Computed values

Task: estimate the RPBE result for the (001) Ti3Re2Ga surface in P4/mmm, no. 123 (remark: on the Ti side of (001), nearest to Ti).
Answer: barrier to splitting adsorbed H2O in RPBE 0.23 eV and transition-state energy for splitting H2O in RPBE -0.29 eV